Simulation summary

| formula | case | functional | remark | result |
|---|---|---|---|---|
| an antiparallel bilayer of GaSe-type InTe in AbbA AccA stacking | sites lettered from the bottom, anions in capitals | r²SCAN+rVV10 | not checked against measurements | energy vs. the AbbA BaaB stacking 96.20 meV per unit cell; interlayer spacing d (between the facing atomic planes) 4.248 angstrom |
| antiparallel bilayer of GaSe-type AlSe on GaSe in AbbA AccA stacking | stacking written from the bottom layer up, anion sites capitalized, lattice mismatch fully accommodated by strain | r²SCAN+rVV10 | not checked against measurements | energy vs. the AbbA BaaB stacking 62.78 meV per unit cell; interlayer spacing d (between the facing atomic planes) 3.966 angstrom; change in electrostatic potential from the bottom vacuum to the top vacuum 11.3 mV |
| bilayer of GaSe-type GaInS2 (S-In-Ga-S from the bottom) on GaSe-type GaInS2 (S-Ga-In-S from the bottom) in AbbA AccA stacking | sites labeled bottom to top, uppercase for anions and lowercase for cations | optB86b-vdW | not checked against measurements | energy vs. the AbbA BaaB stacking 70.83 meV per unit cell; interlayer spacing d (between the facing atomic planes) 3.615 angstrom |